- Sc₃SeS₂(011) (space group Immm), terminated by a half-occupied layer of Se, with Sc beneath: r2SCAN specific surface energy 0.84 J/m^2
- SrOsO₃ (strontium osmium oxide) (space group Pnma), (010) surface, terminated by a half-occupied layer of Os, with O beneath: r2SCAN specific surface energy 1.30 J/m^2
- KTlO₂ (potassium thallium oxide) (space group R3̄m), (101̄1) surface, terminated by a half-occupied layer of K, with O beneath: r2SCAN specific surface energy 0.62 J/m^2
- Sc₆CoAl₂ intermetallic (space group P6̄2m), (101̄0) surface, Sc-terminated, with Al beneath: r2SCAN specific surface energy 1.34 J/m^2
- BaAg2In5 (space group Immm), (011) surface, ending in half a plane of Ba over In: r2SCAN specific surface energy 0.69 J/m^2
- hexagonal PtSn(0001), terminated by a half-occupied layer of Sn, with Pt beneath: r2SCAN specific surface energy 1.65 J/m^2
- BeSe (space group P42/mnm), (001) surface, ending in BeSe over BeSe: r2SCAN specific surface energy 0.49 J/m^2
- Ba₃Sc₂WO₉ (barium scandium tungsten oxide) (space group P3̄m1), (101̄0) surface, terminated by a half-occupied layer of O, with BaSc beneath: r2SCAN specific surface energy 1.27 J/m^2
- K3LiP2O7 (space group C2221), (010) surface, ending in Li over half a plane of K and 2 O: r2SCAN specific surface energy 0.49 J/m^2
- NaGe₆As₆(001) (space group C2/m), terminated by a half-occupied layer of Na, with As beneath: r2SCAN specific surface energy 0.15 J/m^2
- dicalcium hexaborate (Ca₂B₆O₁₁) (space group P2₁/c), (001) surface, terminated by BO (out of BO₂), with B, O (out of BO₂), O, BO, BO, CaO₂, 2 O, BO, Ca, BO, BO, Ca, BO, 2 O, CaO₂, BO, BO, O and BO₂ beneath: r2SCAN specific surface energy 0.87 J/m^2
- GeV2O4F2 (space group Pnma), (110) surface, ending in O over V: r2SCAN+U specific surface energy 1.14 J/m^2